Computed values

- tetragonal Zn5YSb (space group P4/mmm): r2SCAN volume 20.0 Å³/atom
- CsNa2BiBr6 (space group R3), -1.2% biaxial strain in the (0001) plane: WC energy relative to the unstrained cell 0.678 meV/atom, mean in-plane stress, positive in tension -0.270 GPa
- In2AlNSb2 (space group I-4m2): PBEsol (remark: doubtful: the cell is unstable against strain in DFT) elastic constant C11 58.49 GPa, elastic constant C12 77.74 GPa, elastic constant C13 55.63 GPa, elastic constant C33 71.81 GPa, elastic constant C44 22.34 GPa
- rhombohedral ZrLi2Cl6 (space group R-3): SevenNet-l3i5+D3(BJ) (machine-learned potential) shear modulus (Hill average) 9.71 GPa, Young's modulus (Hill average) 23.67 GPa, elastic constant C11 47.86 GPa, elastic constant C12 13.14 GPa, elastic constant C13 3.17 GPa, elastic constant C33 14.96 GPa